Calculated properties

Y<sub>3</sub>Ir<sub>2</sub>Ga<sub>9</sub> (space group C2/m), V<sub>Ir</sub><sup>0</sup>, 28 atoms/cell
functional: r²SCAN
mean radial displacement of the defect's first coordination shell (positive outward): -0.036 Å
maximum host-atom displacement Δr<sub>max</sub>: 0.165 Å

Pt<sub>4</sub>In (001) surface (space group Imma), 20.8 Å thick layer
functional: r2SCAN+D3(BJ)-ATM+SOC
D(E) averaged from about 0.2 eV below to about 0.2 eV above E<sub>F</sub>: 0.716 states/eV per atom

Ta4AuC2As (space group P-6m2)
functional: GGA-PBEsol
elastic constant C<sub>33</sub>: 383.4 GPa
elastic constant C<sub>44</sub>: 131.6 GPa
Hill-averaged Poisson ratio: 0.289
speed of sound (longitudinal, polycrystalline): 5.119 km/s
polycrystalline shear wave velocity: 2.789 km/s
θ<sub>D</sub> from the mean sound velocity: 382.2 K

D019 Ti3In (space group P63/mmc), (10-10) surface, 15.2 Å film
functional: GGA-PBEsol
work function Φ: 4.21 eV